DFT results

HSE06 gives BaCaLaNbO6 (space group Cm) an energy of mixing from Ba2LaNbO6 and Ca2LaNbO6 in the C2/m structure of 15.07 meV/atom.